{"formula": "YScCu2", "sg": "Fm-3m", "xc": "PET-OMat-S (machine-learned potential)", "volume [Å³/atom]": 19}
{"formula": "As3 Ga7 P2 Sb2", "sg": "R3m", "xc": "HSE06 hybrid DFT", "volume [Å³/atom]": 24}
{"formula": "P3 Sb1 Si4 Ta2 V2", "sg": "I4mm", "xc": "HISS", "density of states within about 0.4 eV of the Fermi level [states/eV per atom]": 0.142, "energy of mixing from TaVSi2Sb2 and TaVSi2P2 in the P4mm structure [meV/atom]": 93.67}
{"formula": "Cd1 Pt2 Rh1", "sg": "C2/m", "xc": "r2SCAN meta-GGA", "density of states within about 0.4 eV of the Fermi level [states/eV per atom]": 0.796, "highest zone-centre vibration of the computed cell [cm⁻¹]": 213.8}